DFT results

AlZr₂Ge (012) surface (space group P2₁/m)
functional: DFT (r2SCAN)
r²SCAN adsorption energy E_ads of molecularly adsorbed H₂: -0.40 eV

ZnCN2 (space group I-42d)
functional: r2SCAN+rVV10
mass density: 3.42 g/cm^3
energy above the convex hull of competing phases: -122 meV/atom
cohesive energy (E_coh): 4.90 eV atom⁻¹

Ta₁₆InSc₁₅O₆₄ (space group C2)
functional: DFT (r2SCAN)
formation energy: -3.43 eV atom⁻¹

Au₅Cu₄ (110) surface (space group I4/mmm)
functional: DFT (r2SCAN)
surface energy: 1.10 J/m²

Sc3RhAl3Ge2 (space group P-62m)
functional: r2SCAN+rVV10
net magnetic moment μ: 0.00 μB/atom

Pd₃Ce₄Sb₈ (103) surface (space group P-4m2)
functional: DFT (r2SCAN)
surface energy: 0.84 J/m²

HoNaTe₂ (space group R-3m)
functional: hybrid DFT (HSE06)
remark: 4f levels left out
theoretical minimum direct band gap: 3.03 eV
theoretical Eg^SOC: 1.49 eV

LiMgPtAl (space group F-43m)
functional: DFT (PBEsol)
mass density: 7.11 g/cm^3
energy above the convex hull of competing phases: -2 meV/atom
N(EF): 0.32 per eV per atom

SrCo₂As₂O₈ (space group I4₁cd)
functional: r2SCAN+U
B0: 99 GPa

Mo₇RuBa₂₄O₄₈ (space group P-1)
functional: DFT (r2SCAN)
remark: the magnetic order is undecided
maximum local moment m_max: 1.00 μ_B
saturation magnetic polarisation Js: 0.02 T
energy by which FM order is favored over the best competing order: 0.0 meV per magnetic atom

Zr₄ScN₄ (310) surface (space group I4/m)
functional: DFT (r2SCAN)
remark: on (310), N next to Zr, H to Sc and Zr
r²SCAN barrier height ΔE‡ for dissociating adsorbed NH₃: 0.79 eV
NH₃ dissociation TS energy (r2SCAN): -0.119 eV

AgC₃O₅N₅ (space group P2₁/c)
functional: DFT (r2SCAN)
B0: 12 GPa